TASK predicts that an O vacancy near the interface of orthorhombic HfO2(100) on amorphous SiO2 (3.0 Å into the orthorhombic HfO2 from interface 1, at a site bonded to 4 Hf) (remark: one site in one model; shallow levels aren't counted) has a lowest-formation-energy charge state at the VBM of orthorhombic HfO2 of 2 e and a q_stable at E_F = E_CBM of orthorhombic HfO2 of -2 e.